Simulation summary

HSE06-D3(BJ)//r2SCAN+rVV10 predicts that the etch step Br2(g) → Br (on 1 O) + Br (on 1 Ti) (Br2 breaking its Br-Br bond) on uncovered (110) surface of TiO$_{2}$ in the rutile structure (1.15 nm² surface cell) (remark: not checked against measurements; sensitive to the slab's thickness) has a binding energy of the reactant on the surface before reaction (negative if bound) of -0.80 eV and an energy change from the separated reactants to the product of -0.51 eV.

r2SCAN + one-dimensional multiphonon theory with HSE06 coupling predicts that oxygen replacing phosphorus (OP) in InP (indium phosphide) (M$_{tot}$ = 0 μ_B at q = +1, M$_{tot}$ = 1 μ_B at q = 0) (remark: such values missed their lab check badly, and real capture can be far faster) has a σ$_{n}$ (direct multiphonon, 300 K, q = +1) of 2.3e-13 cm².

r2SCAN+rVV10//rev-vdW-DF2 gives the reaction Al(Cp)* → Al* + (Cp)* on Al-terminated γ-TiAl(110) (remark: the same calculation in rev-vdW-DF2 missed its lab check; the energy of spin polarization is rev-vdW-DF2's; the slab's lower magnetic state isn't used) an activation barrier relative to the adsorbed reactant of 1.28 eV and a transition-state level on the energy profile, with the gas-phase reactant as zero of -1.17 eV.

PBE0-D3(BJ) on r2SCAN+rVV10 geometries gives one triplet O2 molecule in a-SiC:H (42 at.% H, Si$_{40}$C$_{44}$H$_{60}$) (energetically preferred site in one glass model, centered 2.07 Å from the nearest atom of the unperturbed network, closest approach O–H at 1.97 Å) (remark: not checked against measurements; the glass is a bond-switching model; the search can miss sites where the gas takes an electron or reacts) a dissolution energy (referenced to the free gas, negative if favorable) of 0.27 eV.

PBE0-D3(BJ) on r2SCAN+rVV10 geometries gives the reaction Si-O + H2 → Si-H + H-O of one molecule with one Si-O bond in organosilicate glass (SiCOH) with CH2 as a quarter of its bridges (modelled as Si32C16O48H32) (lowest found in a search over such bonds) (remark: the same calculation in r2SCAN+rVV10 missed its lab check on reaction energies; the glass is a bond-switching model) an overall reaction energy from the free gas molecule and guest-free glass to the product (negative if downhill) of 0.73 eV.

LC-ωPBE-D3(BJ)/SMD//B3LYP-D4 with no outer waters gives the aqueous half-reaction [MoO2F2(H2O)2] + H⁺ + e⁻ ⇌ [MoOF2(OH)(H2O)2] (remark: the same calculation in ωB97M-V/SMD missed its lab check; the method's mean absolute error on like measurements is 0.44 V; a structure keeps a stray imaginary mode) a standard electrode potential relative to the standard hydrogen electrode (SHE) of 0.31 V.

r2SCAN on r2SCAN+rVV10 geometries predicts that a surface Al atom (bonded to 5 O, and to Cl of the adsorbate; 1.9 Å below the adsorbate-free surface's top heavy atom) beside intact adsorbed InCl3 on amorphous Al2O3 with 7.2 OH per nm² (coverage 0.90 per nm²) (remark: one small patch, and a learned potential made the glass; the surface is metastable, as it has a lower form; a bond of the surface opens) has an initial-state Bader charge of Al (no core hole) of 2.51 e and an Al Bader charge (core-hole state, incl. hole charge) of 2.89 e.

transition-state theory on optB88-vdW//r2SCAN+rVV10 predicts that the reaction [C4H9O3P]H* + Ru(EtCp)2 → [C4H9O3P]Ru(EtCp)* + EtCpH (Ru(EtCp)2 = bis(ethylcyclopentadienyl)ruthenium) at a full inhibitor layer of butylphosphonic acid (bound by BuPO3H2 → PC4H10O3* + ½ H2; 5.4 per nm²) on clean copper (111) surface (A = 1.48 nm², P = 10 Pa) (remark: not checked against measurements; from a constrained structure, not a true saddle; with estimated vibrations) has a log10[k(250 °C)/s⁻¹] for the adsorbed precursor state reacting of -49.2.

r2SCAN+rVV10 predicts that one Kr atom in normal-density SiO$_{2}$ continuous random network generated by bond switching (transition state at a single cell's bottleneck: centre to nearest atom of the empty glass 2.27 Å, ring composition 7 Si and 7 O, shortest guest–glass separation Kr···O 2.65 Å) (remark: the glass is a bond-switching model) has a krypton partial charge from Bader analysis of 0.02 e, a largest single-atom displacement of the glass network of 0.45 Å and a ΔE$_{strain}$ of the amorphous host of 0.52 eV.

r2SCAN ΔSCF on r2SCAN+rVV10 geometries predicts that a C atom (bonded to 2 O and C, and to O of the surface) of intact adsorbed acetic acid on hydroxylated wurtzite ZnO(0001) (5.6 bridging OH/nm²) (surface coverage 0.92 nm⁻²) (remark: not checked against measurements; the slab has an unscreened polarization field; at best metastable, as a reacted form is lower; a bond of the surface opens) has a C 1s binding energy shift relative to C bonded to 2 O and C in gas-phase AcOH of -3.28 eV, an initial-state contribution to the C 1s core-level shift relative to C bonded to 2 O and C in gas-phase AcOH of -1.17 eV and a final-state contribution to the C 1s core-level shift relative to C bonded to 2 O and C in gas-phase AcOH of -2.11 eV.

r2SCAN meta-GGA predicts that a substitutional nitrogen impurity (N_O) in an amorphous oxide of In and Ga in the atomic ratio 1:5 (at an O site with original Ga–O bond lengths of 1.87, 1.91 and 1.92 Å, E$_{F}$ at the CBM, referenced to ½N$_{2}$ and ½O$_{2}$) (remark: a learned potential made the glass; not checked against measurements, and a related check on crystals missed; one site in one model) has an E^f (q = +1) of 4.81 eV and an E^f (q = -1) of 3.84 eV.

r2SCAN-D4//ωB97X-D3(BJ) predicts that the dissociation of MoOS$_{2}$ into MoS$_{2}$ and O in the gas phase (remark: not checked against measurements) has a bond cleavage energy at 0 K of 6.03 eV.

RPBE//rev-vdW-DF2 predicts that MoO$_{2}$Br(ads) on Mo$_{3}$Si(110) with Si termination (remark: the same calculation in rev-vdW-DF2 missed its lab check on binding energies) has a free energy of adsorption with harmonic vibrational contributions at 200 °C and 10 Pa of -1.34 eV, a free energy of adsorption with harmonic vibrational contributions at 300 °C and 10 Pa of -1.04 eV and a free energy of adsorption with harmonic vibrational contributions at 400 °C and 10 Pa of -0.74 eV.

LAK on r2SCAN geometries gives an In atom (bonded to 5 O; to 6 O without the defect; 2.45 Å from the defect) at an O vacancy holding two H (charge +2; as one H on metal and a hydroxyl; the missing O was bonded to 1 In and 2 Zn; nearest metals Zn at 1.9 Å, In at 2.2 Å, Zn at 2.4 Å, In at 3.1 Å and Zn at 3.6 Å) in amorphous indium gallium zinc oxide with an atomic ratio of In:Ga:Zn = 2:1:3 (remark: such values missed their lab check, which had only other elements; a learned potential made the glass; the sign means little, as η is near 1) an indium-115 quadrupolar coupling C_Q of -90 MHz.

r2SCAN meta-GGA predicts that Pca2₁ HfO$_{2}$ with 6.25% Ce on the cation sites (film orientation (111), +3% biaxial strain, Hf$_{30}$Ce$_{2}$O$_{64}$ simulation cell, one quasi-random structure) (remark: not checked against measurements) has an average low-frequency dielectric constant at constant strain of 29.2, a static dielectric constant normal to the film at fixed strain of 26.3, an orientationally averaged ε$_{∞}$ of 4.82, a low-frequency dielectric constant along [100], the long axis, at constant strain of 21.7, a κ along b (static, fixed strain) of 31.6 and a static k value along the polar c axis at fixed strain of 34.5.

PBE0-D3(BJ)//ωB97X-D3(BJ) gives the gas-phase dissociative electron attachment e⁻ + HfBr(NMe2)2 → HfBr(NMe2) + NMe2⁻ (remark: not checked against measurements; the spin-orbit correction may lower a closed shell slightly too much) a thermochemical threshold at 0 K of 3.52 eV.

r2SCAN+rVV10 predicts that Li_i (intralayer) in free-standing monolayer 2H-MoTe$_{2}$ (remark: the same atoms are lower as another defect; not checked against measurements) has a formation energy of the neutral defect relative to bulk bcc Li of 1.14 eV.

rev-vdW-DF2 gives CH$_{3}$CH* dissociation to CH$_{3}$C* + H* on the CoSi(100) surface exposing both Co and Si a breaking C-H bond distance at the TS of 1.63 Å, a TS imaginary mode frequency with a frozen slab (absolute value) of 600 1/cm, a Q$_{ads}$^TS (Bader, net) of -0.95 e and a ZPE difference between transition state and initial state of -0.11 eV.

LAK on r2SCAN geometries predicts that an In atom (bonded to 5 O; 3.20 Å from the defect) at interstitial H (charge -1; as H on metal; nearest metals Zn at 1.6 Å, Zn at 1.7 Å, Zn at 2.7 Å, Zn at 2.8 Å and In at 2.8 Å) in amorphous In-Zn mixed oxide with a molar In-to-Zn ratio of 1:5 (remark: such values missed their lab check, which had only other elements; a learned potential made the glass; usually not the lowest form at this charge) has an indium-115 quadrupolar coupling C_Q of 63 MHz.

LAK predicts that Mg$_{2}$Ni$_{3}$Si in R$\bar{3}$m (remark: not checked against measurements) has a ρ₀λ product along a (constant mean free path approximation) of 27.5 ×10⁻¹⁶ Ω m², a ρλ along the c axis at constant λ of 8.75 ×10⁻¹⁶ Ω m² and a (ρ₀λ)_avg, average over transport directions, constant mean free path of 16.0 ×10⁻¹⁶ Ω m².

ωB97M-V//ωB97X-D3(BJ) gives gas-phase negative ion formation via e⁻ + SbO$_{2}$Br → SbOBr⁻ + O (remark: not checked against measurements) a thermochemical threshold at 0 K of 0.05 eV.

CCSD(T)//ωB97X-D3(BJ) gives dissociative ionization of gas-phase GeHF$_{3}$ by electron impact to give GeF$_{3}$⁺ + H + 2e⁻ (remark: not checked against measurements) a thermochemical threshold at 0 K of 13.75 eV.

harmonic transition-state theory on rev-vdW-DF2 predicts that the reaction Ta(CH3CH(CH2)CH3)Br4* → Ta(CH3C(CH2)CH3)Br4* + H* on Al-terminated Al3Ta(110) (remark: this method missed its lab check on barriers; the barrier may be too low, as DFT didn't follow the whole path) has a 200 °C forward rate constant, log10(k/s⁻¹) of 1.3, a 300 °C forward rate constant, log10(k/s⁻¹) of 3.6, a 400 °C forward rate constant, log10(k/s⁻¹) of 5.1 and a lg(k$_{rev}$/s⁻¹) at 300 °C, site-normalised, unit coverages of 6.7.

rev-vdW-DF2 predicts that Co(CO)$_{3}$/CoAl(110) with mixed Al/Co termination has a net atoms-in-molecules (AIM) charge of the adsorbate of -1.02 e, a ΔΦ$_{ads}$ at an area of 0.91 nm² per adsorbate of 0.83 eV and a largest harmonic frequency of the adsorbed species of 2012 1/cm.

DD-PBE0 predicts that a substitutional nitrogen impurity (N_O) in an amorphous oxide of In and Zn in the atomic ratio 5:1 (remark: a learned potential made the glass; not checked against measurements, and a related check on crystals missed; the sites that gave a value needn't be typical) has a SD over sites of the energy of incorporation from ½N$_{2}$ into an existing oxygen vacancy (charge +2 before, -1 after, Fermi level at the conduction band edge) of 0.55 eV and a SD over sites of the energy of incorporation from ½N$_{2}$ into an existing oxygen vacancy (charge 0 before, -1 after, Fermi level at the conduction band edge) of 0.75 eV.

B3LYP-D4/C-PCM predicts that the intermediate in the aqueous cleavage of the Si-P bond of SiH2(OH)-PH2 (a cluster model of phosphorus-doped silicon) by water (3 further explicit waters, in pure water, associative path; at this point: adduct) has a Si–P(leaving group) distance of 2.309 Å.

harmonic transition-state theory on r2SCAN+rVV10//rev-vdW-DF2 gives the reaction Ti(CH3CH(CH3)O)3N* → Ti(CH3CH(CH3)O)2N* + CH3CH(CH3)O* on N/Ti-terminated TiN(100) (remark: the same calculation in rev-vdW-DF2 missed its lab check on barriers) a 200 °C forward rate constant, log10(k/s⁻¹) of 0.2, a 300 °C forward rate constant, log10(k/s⁻¹) of 2.4, a 400 °C forward rate constant, log10(k/s⁻¹) of 4.0 and a lg(k$_{rev}$/s⁻¹) at 300 °C, site-normalised, unit coverages of 8.1.

r2SCAN meta-GGA gives an O atom (bonded to 1 In, 1 Ga and 1 Zn at 1.82 to 2.13 Å) (the lower in coupling of 2 such) in low-density amorphous InGaZnO$_{4}$ (4.75 g/cm³) (defect-free quenched configuration #2) (remark: such values missed their lab check; a learned potential made the glass) a ¹⁷O QCC (C_Q) of 5.26 MHz and an asymmetry parameter η of the electric field gradient tensor of 0.50.

detailed balance with unit sticking on optB88-vdW//rev-vdW-DF2 predicts that H2O adsorbed on Ni/Si-terminated NiSi(010) (axes b < a < c) (remark: the same calculation in rev-vdW-DF2 missed its lab check on binding energies) has a log10 of the desorption rate constant in s⁻¹ at 200 °C of 10.3, a log10 of the desorption rate constant in s⁻¹ at 300 °C of 11.2 and a log10 of the desorption rate constant in s⁻¹ at 400 °C of 11.9.

r2SCAN+rVV10 gives polar orthorhombic (Pca21) Hf0.5Zr0.5O2 with Ga on 6.25% of the cation sites and F on 3.12% of the anion sites (stress-free, one quasi-random Hf15Zr15Ga2O62F2 cell, single domain, axis 1 the long one and 3 along the polarization as counted from fluorite) (remark: not checked against measurements) a piezoelectric modulus d$_{33}$ of -2.1 pm/V, a piezoelectric modulus d$_{31}$ of -4.8 pm/V, a piezoelectric modulus d$_{32}$ of -2.2 pm/V, a piezoelectric modulus d$_{15}$ of -5.8 pm/V, a piezoelectric modulus d$_{24}$ of 8.8 pm/V and an effective piezoelectric coefficient d33,f of a clamped film along c of -4.03 pm/V.

ωB97X-D3(BJ) gives gaseous SiOBr⁺ (singlet, cation of: bromooxosilicon) a harm. freq. (mode 1/4, ascending) of 199 1/cm, a harm. freq. (mode 2/4, ascending) of 200 1/cm, a harm. freq. (mode 3/4, ascending) of 470 1/cm and a harm. freq. (mode 4/4, ascending) of 1369 1/cm.

DD-RSH-CAM predicts that boron replacing oxygen (BO) in cuprite copper(I) oxide (remark: this charge state isn't settled) has a nearest-neighbour distance d$_{NN}$ of B (neighbour: O), charge +1 of 1.24 Å, an off-center displacement of B (charge state +1) of 0.54 Å, a nearest-neighbour distance d$_{NN}$ of B (neighbour: O), charge 0 of 1.27 Å, an off-center displacement of B (charge state 0) of 0.58 Å, a nearest-neighbour distance d$_{NN}$ of B (neighbour: O), charge -1 of 1.28 Å and an off-center displacement of B (charge state -1) of 0.57 Å.